First-principles data

r2SCAN+rVV10 with HSE06 band edges predicts that a Cl substitutional on O in α-Hf(HPO<sub>4</sub>)<sub>2</sub>·H<sub>2</sub>O (atomic position 4e: 0.27, 0.72, 0.77) has an E(+/−) - E<sub>VBM</sub> of 4.33 eV and an E<sub>CBM</sub> - E(+/−) of 3.35 eV. r2SCAN predicts that the dilute limit of Sn doping in L1₂-ordered AgPt<sub>3</sub> (remark: it replaces Ag; with a chemical potential of -0.16 eV for the replaced atom) has a heat of solution with respect to the pure elemental solute of -1.54 eV. r2SCAN with HSE06 band edges gives a Te substitutional on Sb in BaSbO<sub>4</sub>B (space group Pnma) a zero-phonon line for electron capture in charge state 0 of 2.47 eV, an E<sub>rel</sub> (e⁻ capture at q = 0) of 1.38 eV, an average phonon energy ⟨ħω⟩ for electron trapping at a defect of charge 0 of 48 meV, a S (Huang–Rhys, lower bound) for e⁻ capture at q = 0 of 28.4, a classical barrier for electron capture by multiphonon emission at a center of charge 0 of 0.22 eV and a luminescence band maximum for radiative capture of an electron by the defect with charge 0 of 1.09 eV. HSE06 gives a Mg substitutional on Y in B-type yttria (Wyckoff site 4i, x = 0.47, y = 0, z = 0.19) (remark: further charges may be stable) an E(+/−) - E<sub>VBM</sub> of 0.68 eV and an E<sub>CBM</sub> - E(+/−) of 4.93 eV. r2SCAN gives a (001)-oriented ordered Hf<sub>0.5</sub>Ti<sub>0.5</sub>O<sub>2</sub> surface (space group I4<sub>1</sub>/a) (terminated by 2 O, with HfTi beneath) a computed surface band gap of 3.46 eV. r2SCAN predicts that a random alloy of V0.733Ni0.267B (space group Cmcm) has a mean atomic volume of 9 Å3/atom. r2SCAN gives the (100) surface of Ni8Ir (space group I4/mmm) (ending in 3 Ni over Ni2Ir) a directionally averaged tensile surface stress of 1.6 N/m. r2SCAN+U gives a (111)-oriented fluorite-type cobalt fluoride surface (F-terminated, with Co beneath) a surface energy of 0.5 J/m2.